Simulation summary

4H-SiC, Zn substituting for C, 4H structure, hexagonal C lattice site, charge-neutral, spin moment 2 μB by PBEsol (remark: its small supercell probably lowers the symmetry; from a small supercell, whose images affect the defect strongly) -> distance from Zn to Si (the nearest Si) 2.13 Å, distance from Zn to Si (the 2nd to 4th nearest Si) 2.17 Å
c-Si, Zn on a lattice site, neutral charge state, spin magnetic moment 2 μB by PBEsol (remark: rough, as its electronic state depends on the k-points) -> distance from Zn to Si (the 3 nearest Si) 2.36 Å, stretching force constant between Zn and Si (the 3 nearest Si) 5.0 eV/Å², distance from Zn to Si (the 4th nearest Si) 2.38 Å, stretching force constant between Zn and Si (the 4th nearest Si) 5.4 eV/Å²